LDA run on tetragonal ordered Hf0.5Ti0.5N (P4/mmm) finished: bulk modulus K = 308 GPa